PBE gives a sheet of Bi3SbS3Te3 (-2% biaxial strain in its plane) a harmonic mean of the directional hole effective masses of 0.323 mₑ, a strain energy E$_s$ of 6.611 meV per atom and an average in-plane stress (tensile positive) of -1.776 N/m.

PBEsol predicts that CaO$_6$Sn$_2$Sr in Fm-3m (remark: doubtful) has a harmonic mean of the directional hole effective masses of 0.975 mₑ.

LDA predicts that O$_3$PbZr in Amm2 has a harmonic mean of the directional hole effective masses of 0.607 mₑ.

r²SCAN+rVV10 predicts that AlB$_3$Ga$_2$N$_6$ in R3 (at a pressure of 1.5 GPa) has a harmonic mean of the directional hole effective masses of 1.094 mₑ.